Calculations on Ca₂Pd₅Cu₂Ag in No. 127 with r2SCAN meta-GGA yield a plasma frequency of 3.44 eV, a r.m.s. Fermi speed of 5.53 ×10⁵ m/s, a ρλ of 25.3 ×10⁻¹⁶ Ω m², a lowest free-carrier plasma energy of 2.90 eV, a largest principal value of ωp of 4.31 eV and a ρ0λ along the best axis of 17.9 ×10⁻¹⁶ Ω m². Calculations on La₂IrAgZn₄ in No. 38 with r2SCAN meta-GGA yield a plasma frequency of 3.31 eV, a r.m.s. Fermi speed of 4.11 ×10⁵ m/s, a ρλ of 19.7 ×10⁻¹⁶ Ω m², a lowest free-carrier plasma energy of 2.68 eV, a largest principal value of ωp of 3.96 eV and a ρ0λ along the best axis of 14.5 ×10⁻¹⁶ Ω m². Calculations on FeZn₂Al in No. 139 with r2SCAN meta-GGA yield a plasma frequency of 3.27 eV, a r.m.s. Fermi speed of 4.61 ×10⁵ m/s, a ρλ of 23.4 ×10⁻¹⁶ Ω m², a lowest free-carrier plasma energy of 3.09 eV, a largest principal value of ωp of 3.36 eV and a ρ0λ along the best axis of 21.5 ×10⁻¹⁶ Ω m². With r2SCAN+rVV10, we obtain for Ca₆Bi₂P in No. 14 a plasma frequency of 0.35 eV, a r.m.s. Fermi speed of 1.31 ×10⁵ m/s, a ρλ of 566 ×10⁻¹⁶ Ω m², a lowest free-carrier plasma energy of 0.31 eV, a largest principal value of ωp of 0.38 eV and a ρ0λ along the best axis of 499 ×10⁻¹⁶ Ω m². With r2SCAN meta-GGA, we obtain for Ni6GeSi in P4/mmm a plasma frequency of 5.02 eV, a r.m.s. Fermi speed of 4.52 ×10⁵ m/s, a ρλ of 9.42 ×10⁻¹⁶ Ω m², a lowest free-carrier plasma energy of 4.19 eV, a largest principal value of ωp of 6.36 eV and a ρ0λ along the best axis of 5.94 ×10⁻¹⁶ Ω m². With r2SCAN meta-GGA, we obtain for CrMn₆SnN₂ in No. 123 a plasma frequency of 2.91 eV, a r.m.s. Fermi speed of 3.12 ×10⁵ m/s, a ρλ of 19.7 ×10⁻¹⁶ Ω m², a lowest free-carrier plasma energy of 2.44 eV, a largest principal value of ωp of 3.12 eV and a ρ0λ along the best axis of 17.8 ×10⁻¹⁶ Ω m². Calculations on Mg3Cu2AgIn3 in P-62m with r2SCAN meta-GGA yield a plasma frequency of 6.48 eV, a r.m.s. Fermi speed of 10.1 ×10⁵ m/s, a ρλ of 12.5 ×10⁻¹⁶ Ω m², a lowest free-carrier plasma energy of 6.00 eV, a largest principal value of ωp of 7.35 eV and a ρ0λ along the best axis of 10.2 ×10⁻¹⁶ Ω m². With r2SCAN+rVV10, we obtain for BaRh₄Sb₁₂ in No. 204 a plasma frequency of 2.02 eV, a r.m.s. Fermi speed of 2.91 ×10⁵ m/s and a ρλ of 37.9 ×10⁻¹⁶ Ω m². Calculations on Hg₅In₄Cl₄ in No. 12 with r2SCAN+rVV10 yield a plasma frequency of 1.97 eV, a r.m.s. Fermi speed of 5.21 ×10⁵ m/s, a ρλ of 72.5 ×10⁻¹⁶ Ω m², a lowest free-carrier plasma energy of 1.05 eV, a largest principal value of ωp of 2.84 eV and a ρ0λ along the best axis of 37.7 ×10⁻¹⁶ Ω m². With r2SCAN meta-GGA, we obtain for TaVAl in No. 38 a plasma frequency of 1.47 eV, a r.m.s. Fermi speed of 1.40 ×10⁵ m/s, a ρλ of 34.6 ×10⁻¹⁶ Ω m², a lowest free-carrier plasma energy of 0.96 eV, a largest principal value of ωp of 1.84 eV and a ρ0λ along the best axis of 23.0 ×10⁻¹⁶ Ω m². With r2SCAN meta-GGA, we obtain for SrLaSn₂ in No. 123 a plasma frequency of 4.89 eV, a r.m.s. Fermi speed of 7.34 ×10⁵ m/s, a ρλ of 16.3 ×10⁻¹⁶ Ω m², a lowest free-carrier plasma energy of 3.34 eV, a largest principal value of ωp of 5.51 eV and a ρ0λ along the best axis of 13.4 ×10⁻¹⁶ Ω m². Calculations on Ti₃IrO in No. 63 with r2SCAN meta-GGA yield a plasma frequency of 3.22 eV, a r.m.s. Fermi speed of 2.83 ×10⁵ m/s, a ρλ of 14.4 ×10⁻¹⁶ Ω m², a lowest free-carrier plasma energy of 2.82 eV, a largest principal value of ωp of 3.59 eV and a ρ0λ along the best axis of 12.4 ×10⁻¹⁶ Ω m².